Calculations on tetragonal TlScTe2 (P4/mmm) with GGA-PBE (remark: doubtful) yield an average DOS within approximately ±0.2 eV of the Fermi level of 0.624 states/eV per atom.
With GGA-PBE, we obtain for tetragonal FeCo6Pt (P4/mmm) an average DOS within approximately ±0.2 eV of the Fermi level of 1.150 states/eV per atom, a degree of spin polarisation around E_F of -66.96 % and a maximum atom-resolved spin moment of 2.563 μB.
Calculations on hexagonal RhCo (P-6m2) with vdW-DF yield an average DOS within approximately ±0.2 eV of the Fermi level of 1.119 states/eV per atom, a mean Fermi velocity ⟨v_F⟩ of 3.594 10⁵ m/s, a degree of spin polarisation around E_F of -32.95 % and a maximum atom-resolved spin moment of 1.928 μB.
Calculations on monoclinic HfTiNbWN4 (P2/m) with GGA-PBEsol yield an average DOS within approximately ±0.2 eV of the Fermi level of 0.428 states/eV per atom.
With LDA, we obtain for tetragonal NbTiN2 (P4/mmm) (on the lattice of HfTiN2) an average DOS within approximately ±0.2 eV of the Fermi level of 0.467 states/eV per atom and a mean Fermi velocity ⟨v_F⟩ of 7.875 10⁵ m/s.
With GGA-PBEsol, we obtain for Mn2FePd3 (Cmmm) (+5.4% shear strain between [100] and [001]) an average DOS within approximately ±0.2 eV of the Fermi level of 0.900 states/eV per atom, a degree of spin polarisation around E_F of -62.71 %, a maximum atom-resolved spin moment of 3.672 μB, an E_strain of 11.28 meV/atom and a shear stress σ_s of 4.870 GPa.
Calculations on tetragonal Ba2ScVN4 (P4mm) (-3.6% biaxial strain in the (100) plane, other dimensions held) with GGA-PBE yield an average DOS within approximately ±0.2 eV of the Fermi level of 0.163 states/eV per atom, an E_strain of 29.74 meV/atom and an average in-plane stress (σ_xx + σ_yy)/2 (tensile > 0) of -8.516 GPa.
Calculations on tetragonal ordered Sn0.5Ge0.5N (I-42d) with LDA (remark: doubtful) yield an average DOS within approximately ±0.2 eV of the Fermi level of 0.032 states/eV per atom.